single Mo adatom on one layer of pseudomorphic Ru on Pt(111) by transition-state theory on PBEsol (remark: not checked against measurements; the added element's arrangement is assumed; the prefactor is assumed, and may be tenfold off) => kex per path, adatom ↔ surface atom (T = 25 °C) 0.00023 s⁻¹, kex per path, adatom ↔ surface atom (T = 100 °C) 0.38 s⁻¹, kex per path, adatom ↔ surface atom (T = 250 °C) 1800 s⁻¹, kex per path, adatom ↔ surface atom (T = 400 °C) 200000 s⁻¹